Simulation summary

## hexagonal AuCdMg (P-62m, No. 189)
DFT-r2SCAN results
net moment: 0.00 μB/atom

## cubic Co2P (dicobalt phosphide) (Fm-3m, No. 225)
r2SCAN+rVV10 results
net moment: 0.00 μB/atom

## Na5Pd6Pb3 (Cm)
DFT-r2SCAN results
net moment: 0.00 μB/atom

## tetragonal Ir9Nb5Pd2Re4 (P4/mmm, No. 123)
DFT-r2SCAN results
net moment: 0.00 μB/atom